First-principles data

Within DFT (PBEsol), the band of the antisymmetric Hf-O stretch of O bonded to three Hf and Ti (mixed with the Hf-O stretch of O bonded to Hf and Ti; Ti-O stretch of O bonded to three Hf and Ti; one mode per cell) at the reacting site after the step O-H* + TiCl4 → O-TiCl3* + HCl on hydroxylated monoclinic HfO2(-111) with terminal and bridging OH densities of 2.3 and 2.3 nm⁻² respectively (cell area 1.3 nm²) (remark: such values missed their lab check in r2SCAN+rVV10; the product may have lower forms; less sure, as it couples to atoms that were held) is found to have an ω_harm of 519 cm-1.
The band of the skeletal bend at N bonded to two C and two Ru (mixed with the antisymmetric Ru-N stretch of N bonded to two C and two Ru; the lower in wavenumber of 2 such; one mode per cell) at the reacting site after the step SiMe3(NMe2) → SiMe3* + NMe2* on Ru(0001), with a quarter layer of O in hcp hollows (2×2) (cell area 1.0 nm²) was studied in rev-vdW-DF2 (remark: such values missed their lab check in r2SCAN+rVV10; the product may have lower forms), where its ω_harm equals 423 cm-1.
Silicon at a substitutional site adjacent to the fluorine interstitial in Ge (at the measured lattice, charge +1, C1 symmetry, local vibrational mode: the 2nd highest of 4, an asymmetric Ge-Si-Ge stretch) was studied in r2SCAN meta-GGA, where its harmonic vibrational wavenumber equals 414 cm-1, its harmonic frequency calculated in the 64-atom host supercell with one k-point equals 417 cm-1 and its harmonic wavenumber for ²⁸Si → ³⁰Si isotopic substitution at the Si atom of the defect equals 403 cm-1.
The band of the Si-O stretch of OH bonded to Si (3 modes per cell) at the reacting site before the step O-H* + O-Hf(OH)3* → (O)2Hf(OH)2* + H2O (earlier: HfCl4 binds at O-H and loses Cl as HCl, then H2O replaces the grafted group's Cl with OH, releasing HCl (three times)) on amorphous SiO2 with 4.1 OH per nm² (1.5 nm² cell) was studied in rev-vdW-DF2 (remark: such values missed their lab check in r2SCAN+rVV10; one small patch, and a learned potential made the glass), where its intensity-weighted average harmonic wavenumber equals 948 cm-1.